DFT results

GGA-PBEsol run on TaNb3O10 (Pm, monoclinic) (remark: doubtful) finished: directional harmonic mean hole mass ⟨1/mh*⟩⁻¹ = 4.780 m_e
r²SCAN+SOC run on Ti4IrCu (P4/mmm, tetragonal) finished: atomic volume = 15.3 Å³ per atom
r²SCAN run on LaRh2SbAs (P4/nmm, tetragonal) finished: lattice constant a = 4.463 angstrom, c-axis length = 10.15 angstrom, D_calc = 8.893 g/cc, mean NN distance = 2.686 angstrom, minimum interatomic distance = 2.462 angstrom
HSE run on Pt12SiGe3 (P-42m) (remark: doubtful: the cell and its end members may not have kept one structure) finished: Pt3Ge–Pt3Si mixing energy (I4/mcm endmembers as reference) = 2.767 meV atom⁻¹
MN12-SX run on InAlTe3 (Cmc21, orthorhombic) finished: calculated energy gap = 0.90 eV
r²SCAN+SOC run on NbW2Mo (F-43m, cubic), (110) surface, 11.2 Å thick layer (remark: doubtful) finished: electronic DOS in a window of about ±0.2 eV centered on the Fermi energy = 0.629 states/eV per atom
r²SCAN+SOC run on Zr2TiIn (P4/mmm), neutral Zr vacancy, 32-atom cell, from the pure elements (remark: doubtful: it includes the strain energy of another functional's geometry) finished: formation energy E_f = 2.18 eV
MS2 run on In3Al3As5Sb (P3m1, trigonal), neutral Al monovacancy (VAl) (next to 1 As and 3 Sb), 36-atom supercell finished: calculated gap between the highest occupied and lowest unoccupied levels = 0.000 eV
PET-OMat-S (machine-learned potential) run on Cd4ZnSe3S2 (C2) finished: ΔEf = -0.65 eV atom⁻¹
HSE run on Fe4Al3, (001)-oriented film, t_film ≈ 10 Å, surface ∥ parent {100}_cubic finished: calculated energy gap = 0.00 eV
WC run on ZrTa3C4 (I4/mmm, tetragonal) finished: electronic DOS in a window of about ±0.4 eV centered on the Fermi energy = 0.303 states/eV per atom
GGA-PBEsol run on BaCeN2 (P63/mmc, hexagonal), neutral Ce-on-Ba antisite defect (CeBa), pure-element reservoirs, 32-atom supercell finished: formation energy E_f = -1.00 eV
HSE run on K2SCl6 (C2/m, monoclinic), (001) surface, 11.1 Å thick layer finished: γ_surf = 0.06 J m⁻²
HSE06+D3(BJ) run on Nb2WS6 (C2/m, monoclinic), two-dimensional crystal, layer number N = 1 (remark: doubtful) finished: electronic DOS in a window of about ±0.2 eV centered on the Fermi energy = 0.216 states/eV per atom
r²SCAN+SOC run on ScAuIn (P-62m, hexagonal) finished: electronic DOS in a window of about ±0.2 eV centered on the Fermi energy = 0.264 states/eV per atom
rev-vdW-DF2 run on Ca4SO3Cl4 (C2, monoclinic) finished: ΔEf = -2.30 eV atom⁻¹